DFT results

chalcopyrite AgGaSe2 in I-42d / DFT (r2SCAN) / Ag c-axis RMS displacement at 298 K: 0.185 Å / root mean square atomic displacement (Ag, ⊥ c, 298 K): 0.180 Å / Ga c-axis RMS displacement at 298 K: 0.114 Å / root mean square atomic displacement (Ga, ⊥ c, 298 K): 0.115 Å / Se c-axis RMS displacement at 298 K: 0.134 Å / root mean square atomic displacement (Se, ⊥ c, 298 K): 0.118 Å
trihafnium tetranitride (Hf₃N₄) in C2/m / DFT (r2SCAN) / r.m.s. amplitude of vibration of hafnium parallel to the a axis at 298 K: 0.058 Å / b-axis RMS displacement of Hf at 298 K: 0.055 Å / Hf c-axis RMS displacement at 298 K: 0.055 Å / r.m.s. amplitude of vibration of nitrogen parallel to the a axis at 298 K: 0.064 Å / b-axis RMS displacement of N at 298 K: 0.060 Å / N c-axis RMS displacement at 298 K: 0.062 Å
La4Cu4O4SeS3 in P4mm / DFT (r2SCAN) / La c-axis RMS displacement at 298 K: 0.079 Å / root mean square atomic displacement (La, ⊥ c, 298 K): 0.072 Å / Cu c-axis RMS displacement at 298 K: 0.133 Å / root mean square atomic displacement (Cu, ⊥ c, 298 K): 0.144 Å / O c-axis RMS displacement at 298 K: 0.095 Å / root mean square atomic displacement (O, ⊥ c, 298 K): 0.077 Å
Na₂Mg₂AsP in P4mm / DFT (r2SCAN) / Na c-axis RMS displacement at 298 K: 0.129 Å / root mean square atomic displacement (Na, ⊥ c, 298 K): 0.199 Å / Mg c-axis RMS displacement at 298 K: 0.117 Å / root mean square atomic displacement (Mg, ⊥ c, 298 K): 0.094 Å / As c-axis RMS displacement at 298 K: 0.098 Å / root mean square atomic displacement (As, ⊥ c, 298 K): 0.096 Å
Ba₂ScAlS₅ in Cmc2₁ / r²SCAN+rVV10 / r.m.s. amplitude of vibration of barium parallel to the a axis at 298 K: 0.087 Å / b-axis RMS displacement of Ba at 298 K: 0.110 Å / Ba c-axis RMS displacement at 298 K: 0.108 Å / r.m.s. amplitude of vibration of scandium parallel to the a axis at 298 K: 0.087 Å / b-axis RMS displacement of Sc at 298 K: 0.096 Å / Sc c-axis RMS displacement at 298 K: 0.096 Å
V₃MoS₈ in Cm / r²SCAN+rVV10 / r.m.s. amplitude of vibration of vanadium parallel to the a axis at 298 K: 0.095 Å / b-axis RMS displacement of V at 298 K: 0.066 Å / V c-axis RMS displacement at 298 K: 0.066 Å / r.m.s. amplitude of vibration of molybdenum parallel to the a axis at 298 K: 0.087 Å / b-axis RMS displacement of Mo at 298 K: 0.062 Å / Mo c-axis RMS displacement at 298 K: 0.064 Å
LaYTe₃ in Cmcm / r²SCAN+rVV10 / r.m.s. amplitude of vibration of tellurium parallel to the a axis at 298 K: 0.100 Å / b-axis RMS displacement of Te at 298 K: 0.107 Å / Te c-axis RMS displacement at 298 K: 0.115 Å
Sr₂Mn(OH)₆ in P2₁/c / r²SCAN+U / r.m.s. amplitude of vibration of oxygen parallel to the a axis at 298 K: 0.117 Å / b-axis RMS displacement of O at 298 K: 0.110 Å / O c-axis RMS displacement at 298 K: 0.115 Å / r.m.s. amplitude of vibration of hydrogen parallel to the a axis at 298 K: 0.166 Å / b-axis RMS displacement of H at 298 K: 0.181 Å / H c-axis RMS displacement at 298 K: 0.155 Å
tetragonal palladium monoxide in P4₂/mmc / DFT (r2SCAN) / Pd c-axis RMS displacement at 298 K: 0.061 Å / root mean square atomic displacement (Pd, ⊥ c, 298 K): 0.070 Å / O c-axis RMS displacement at 298 K: 0.069 Å / root mean square atomic displacement (O, ⊥ c, 298 K): 0.079 Å
Mg₆CoMnO₈ in P4/mmm / r²SCAN+U / O c-axis RMS displacement at 298 K: 0.066 Å / root mean square atomic displacement (O, ⊥ c, 298 K): 0.066 Å
ZnFe2F6 in P42/mnm / r²SCAN+U / Zn c-axis RMS displacement at 298 K: 0.080 Å / root mean square atomic displacement (Zn, ⊥ c, 298 K): 0.089 Å / Fe c-axis RMS displacement at 298 K: 0.078 Å / root mean square atomic displacement (Fe, ⊥ c, 298 K): 0.086 Å / F c-axis RMS displacement at 298 K: 0.095 Å / root mean square atomic displacement (F, ⊥ c, 298 K): 0.117 Å
CaSb₄Te₇ in P3̄m1 / r²SCAN+rVV10 / Ca c-axis RMS displacement at 298 K: 0.112 Å / root mean square atomic displacement (Ca, ⊥ c, 298 K): 0.104 Å / Sb c-axis RMS displacement at 298 K: 0.141 Å / root mean square atomic displacement (Sb, ⊥ c, 298 K): 0.111 Å / Te c-axis RMS displacement at 298 K: 0.117 Å / root mean square atomic displacement (Te, ⊥ c, 298 K): 0.102 Å
Y₂OS₂ in P2₁/c / DFT (r2SCAN) / r.m.s. amplitude of vibration of yttrium parallel to the a axis at 298 K: 0.078 Å / b-axis RMS displacement of Y at 298 K: 0.075 Å / Y c-axis RMS displacement at 298 K: 0.076 Å / r.m.s. amplitude of vibration of oxygen parallel to the a axis at 298 K: 0.079 Å / b-axis RMS displacement of O at 298 K: 0.078 Å / O c-axis RMS displacement at 298 K: 0.079 Å
CaZnGe₂O₆ in C2/c / DFT (r2SCAN) / r.m.s. amplitude of vibration of calcium parallel to the a axis at 298 K: 0.101 Å / b-axis RMS displacement of Ca at 298 K: 0.087 Å / Ca c-axis RMS displacement at 298 K: 0.075 Å / r.m.s. amplitude of vibration of zinc parallel to the a axis at 298 K: 0.101 Å / b-axis RMS displacement of Zn at 298 K: 0.095 Å / Zn c-axis RMS displacement at 298 K: 0.083 Å
Y₂GaSbO₇ in Imma / DFT (r2SCAN) / r.m.s. amplitude of vibration of antimony parallel to the a axis at 298 K: 0.048 Å / b-axis RMS displacement of Sb at 298 K: 0.049 Å / Sb c-axis RMS displacement at 298 K: 0.049 Å / r.m.s. amplitude of vibration of oxygen parallel to the a axis at 298 K: 0.071 Å / b-axis RMS displacement of O at 298 K: 0.074 Å / O c-axis RMS displacement at 298 K: 0.072 Å
BaCa(HPO₄)₂ in P2₁/c / DFT (r2SCAN) / r.m.s. amplitude of vibration of barium parallel to the a axis at 298 K: 0.096 Å / b-axis RMS displacement of Ba at 298 K: 0.090 Å / Ba c-axis RMS displacement at 298 K: 0.098 Å / r.m.s. amplitude of vibration of calcium parallel to the a axis at 298 K: 0.085 Å / b-axis RMS displacement of Ca at 298 K: 0.087 Å / Ca c-axis RMS displacement at 298 K: 0.106 Å
Ba₄PtTi₂O₁₀ in Cmce / DFT (r2SCAN) / r.m.s. amplitude of vibration of titanium parallel to the a axis at 298 K: 0.066 Å / b-axis RMS displacement of Ti at 298 K: 0.072 Å / Ti c-axis RMS displacement at 298 K: 0.068 Å / r.m.s. amplitude of vibration of oxygen parallel to the a axis at 298 K: 0.094 Å / b-axis RMS displacement of O at 298 K: 0.092 Å / O c-axis RMS displacement at 298 K: 0.103 Å
Er6CoBr10 in P-1 / r²SCAN+rVV10 / r.m.s. amplitude of vibration of bromine parallel to the a axis at 298 K: 0.137 Å / b-axis RMS displacement of Br at 298 K: 0.135 Å / Br c-axis RMS displacement at 298 K: 0.135 Å
Ag₂MgGeTe₄ in I4̄2m / r²SCAN+rVV10 / Ag c-axis RMS displacement at 298 K: 0.195 Å / root mean square atomic displacement (Ag, ⊥ c, 298 K): 0.195 Å / Mg c-axis RMS displacement at 298 K: 0.172 Å / root mean square atomic displacement (Mg, ⊥ c, 298 K): 0.148 Å / Ge c-axis RMS displacement at 298 K: 0.119 Å / root mean square atomic displacement (Ge, ⊥ c, 298 K): 0.123 Å
NdNbO4 in C2/c / DFT (r2SCAN) / r.m.s. amplitude of vibration of neodymium parallel to the a axis at 298 K: 0.072 Å / b-axis RMS displacement of Nd at 298 K: 0.064 Å / Nd c-axis RMS displacement at 298 K: 0.073 Å / r.m.s. amplitude of vibration of niobium parallel to the a axis at 298 K: 0.072 Å / b-axis RMS displacement of Nb at 298 K: 0.074 Å / Nb c-axis RMS displacement at 298 K: 0.065 Å
CoTi(PO4)2 in P-1 / r²SCAN+U / r.m.s. amplitude of vibration of phosphorus parallel to the a axis at 298 K: 0.076 Å / b-axis RMS displacement of P at 298 K: 0.071 Å / P c-axis RMS displacement at 298 K: 0.073 Å / r.m.s. amplitude of vibration of oxygen parallel to the a axis at 298 K: 0.090 Å / b-axis RMS displacement of O at 298 K: 0.090 Å / O c-axis RMS displacement at 298 K: 0.091 Å
GdY15O24 in C2 / DFT (r2SCAN) / r.m.s. amplitude of vibration of gadolinium parallel to the a axis at 298 K: 0.064 Å / b-axis RMS displacement of Gd at 298 K: 0.062 Å / Gd c-axis RMS displacement at 298 K: 0.062 Å / r.m.s. amplitude of vibration of yttrium parallel to the a axis at 298 K: 0.063 Å / b-axis RMS displacement of Y at 298 K: 0.063 Å / Y c-axis RMS displacement at 298 K: 0.063 Å
AlVO4 in Cmcm / DFT (r2SCAN) / r.m.s. amplitude of vibration of oxygen parallel to the a axis at 298 K: 0.076 Å / b-axis RMS displacement of O at 298 K: 0.074 Å / O c-axis RMS displacement at 298 K: 0.074 Å
banalsite (Na₂BaAl₄Si₄O₁₆) in Iba2 / DFT (r2SCAN) / r.m.s. amplitude of vibration of aluminum parallel to the a axis at 298 K: 0.076 Å / b-axis RMS displacement of Al at 298 K: 0.071 Å / Al c-axis RMS displacement at 298 K: 0.074 Å / r.m.s. amplitude of vibration of silicon parallel to the a axis at 298 K: 0.075 Å / b-axis RMS displacement of Si at 298 K: 0.069 Å / Si c-axis RMS displacement at 298 K: 0.071 Å